Simulation summary

Formula, Space group, System, Theory, Remark, Specific surface energy [J m-2]
trigonal ordered Ge0.5Si0.5 (0001) surface, "P-3m1, No. 164", -, DFT-r2SCAN, -, 1.31
BaNd2Ir2H12Te, C2/m, (11-2) surface, DFT-r2SCAN, perhaps lowered by a distortion, 0.49
hexagonal ordered PtTe1.5S0.5 (0001) surface, "P6_3mc, No. 186", -, r2SCAN+rVV10, -, 0.22
cubic Ag3Ba4Si20 (100) surface, "P-43n, No. 218", -, DFT-r2SCAN, -, 0.89
monoclinic AgPd20IrGe8Te6 (001) surface, "Cm, No. 8", -, DFT-r2SCAN, -, 0.32
monoclinic SnTe3 (201) surface, "C2/m, No. 12", -, r2SCAN+rVV10, -, 0.24
orthorhombic AlTi3GeSi4 (023) surface, "Cmc2_1, No. 36", -, DFT-r2SCAN, -, 1.69
NaLaTa2O7, Imma, (101) surface, DFT-r2SCAN, -, 1.29
rhombohedral PtNi5Mg3 (10-14) surface, "R-3m, No. 166", -, DFT-r2SCAN, -, 1.84
Zn2P2Se6, R-3, (01-15) surface, DFT-r2SCAN, -, 0.12
tetragonal SnAlAgS4 (112) surface, "I-4, No. 82", -, DFT-r2SCAN, -, 0.54
monoclinic GaBeCuSe3 (100) surface, "P2_1, No. 4", -, r2SCAN+rVV10, -, 0.48
Zr2W3Re, P63/mmc, (11-21) surface, DFT-r2SCAN, -, 3.20
orthorhombic ZrSc2N3 (103) surface, "Immm, No. 71", -, DFT-r2SCAN, -, 1.47
monoclinic Sc5Sr2O9 (110) surface, "C2/m, No. 12", -, DFT-r2SCAN, -, 1.32
triclinic Zr5Mg2O12 (111) surface, "P1, No. 1", -, DFT-r2SCAN, -, 1.13
Ti2TaN3, C2/m, (10-1) surface, DFT-r2SCAN, -, 1.42
monoclinic Ta3Hf5N12 (10-1) surface, "Pm, No. 6", -, DFT-r2SCAN, -, 1.43
tetragonal Ga2Pt2Ba5O5 (001) surface, "I4/mmm, No. 139", -, DFT-r2SCAN, -, 0.47
tetragonal Zn2CuNi12Ta (110) surface, "I4/mmm, No. 139", -, DFT-r2SCAN, -, 2.32
NaCl-type BaS (100) surface, -, -, r2SCAN+rVV10, -, 0.47
orthorhombic TlZnO5As (110) surface, "Pnnm, No. 58", -, DFT-r2SCAN, -, 0.48
TiTaAl2, Pmmn, (121) surface, DFT-r2SCAN, -, 1.96
hexagonal Ir3Co17Th4 (21-30) surface, "P-62m, No. 189", -, DFT-r2SCAN, -, 1.99
cubic Cr3Ta3C (311) surface, "Fd-3m, No. 227", spin polarization neglected, DFT-r2SCAN, -, 3.53
hexagonal CuSr2Ba2AsS3 (11-28) surface, "P6_3/mmc, No. 194", -, DFT-r2SCAN, -, 0.76
GaCrO3, R32, (10-14) surface, r2SCAN+U, -, 1.94
triclinic WTaY5O12 (01-1) surface, "P-1, No. 2", -, DFT-r2SCAN, -, 1.02
orthorhombic Bi3Ag (011) surface, "Imm2, No. 44", -, r2SCAN+rVV10, -, 0.45
orthorhombic Cr2B (111) surface, -, -, DFT-r2SCAN, -, 3.29
orthorhombic Al3Co4Y4Lu (031) surface, "Pmc2_1, No. 26", -, DFT-r2SCAN, -, 1.26
orthorhombic NiPSe (001) surface, "Pbca, No. 61", spin polarization neglected, DFT-r2SCAN, -, 0.21